DFT results

PBEsol gives La3AuO6 (lanthanum gold oxide) in P2/m an energy of formation of -2.79 eV per atom.
PET-OMAD-S (machine-learned potential) gives ZrSe2 (zirconium selenide) in R-3m (remark: doubtful: it includes the strain energy of another functional's geometry) an energy of formation of -1.33 eV per atom.